Cd2ZnSe2Te (P3m1) by Stillinger-Weber (force field) => atomic volume 27.9 Å^3/atom
Cu2 Ge1 La2 Si1 (P4mm, #99) by r2SCAN => ΔHf -0.64 eV/atom
Ga4 Nb1 Ni4 Ta3 (P-43m, #215) by rSCAN => electron effective mass m* 0.36 m_0
lanthanum tantalate (Cmc2₁, #36), under biaxial strain of +1.5% in the (100) plane by HSE06 => longest La–X distance (X = first-shell neighbor) 3.049 angstrom, out-of-plane strain normal to (100) -0.700 %
B7N4P3 (I-4m2) by HSEsol => theoretical bandgap energy 1.54 eV
H1 K1 Na1 P1 (P3m1, #156) by PBEsol => elastic-constant Debye temperature TD 274.7 K
cubic antiperovskite Ca3GeO (Pm-3m) by SevenNet-0 (machine-learned potential) (remark: without LO-TO splitting) => highest-frequency Γ mode without LO–TO splitting 258 1/cm
Mo5 Pt2 Ti1 (P-4m2, #115) by BEEF-vdW => atomic volume 15.9 Å^3/atom
AuF2 (Cmce), -1% uniaxial strain along [001] by LDA (VWN) => electronic density of states near the Fermi level (within about 0.2 eV) 0.487 states/eV per atom
nitinol (Pmma, #51), constrained to the TiPd lattice by r2SCAN => electronic density of states near the Fermi level (within about 0.2 eV) 1.141 states/eV per atom, average band velocity magnitude at EF 2.528 10⁵ m/s
tetragonal TlInTe2 (I4/mcm), at 3 GPa by r2SCAN => (V − V0)/V0 -9.606 %
rubidium tetrachloromanganate(II) (I4/mmm, #139) by HSE06 => net magnetization 0.00 Bohr magnetons per atom
Al3 As2 P1 (P6₃mc, #186), uniaxial [1-100] strain of -1% by HSE06 => theoretical bandgap energy 2.22 eV
Ge4 Pb1 Si3 (R3m, #160) by optB88-vdW => electronic density of states near the Fermi level (within about 0.2 eV) 0.132 states/eV per atom
S6 Se2 Sn3 Zr1 (R-3m, #166) by r2SCAN => softest optical mode frequency at q = 0 (negative if unstable) 33.97 1/cm
CuLi (Pm-3m) by HSE12s+SOC => atomic volume 13.4 Å^3/atom